Simulation summary

According to DFT (PBEsol), Pb2Sn2SeTe3 (010) (C2/m) (thickness t = 4.4 Å) has an ionization potential of 4.5 eV.
According to DFT-LDA, CuGe2As3 (100) (Imm2) (thickness t = 4.0 Å) has an ionization potential of 4.7 eV.